{"formula": "Hf2Ag", "sg": "I4/mmm", "xc": "DFT (PBEsol)", "shear modulus [GPa]": 56, "Young's modulus [GPa]": 147}